DFT results

[r2SCAN] HfO2 (polar orthorhombic, Pca2_1) co-doped with Gd on 12.5% and Ti on 6.25% of cation sites, with charge-compensating vacancies on 3.12% of the O sublattice, zero pressure, one Hf26Gd4Ti2O62 SQS (remark: not checked against measurements; the polar phase is strongly distorted): orientationally averaged ε∞ = 4.71
[r2SCAN] Ti-doped tetragonal Hf0.5Zr0.5O2 (P42/nmc) with 6.25% of the cation sites substituted, zero pressure, one Hf15Zr15Ti2O64 SQS (remark: not checked against measurements; the tetragonal cell is distorted, and is tetragonal only on average; the cell is held, and may deform if free): orientationally averaged ε∞ = 4.92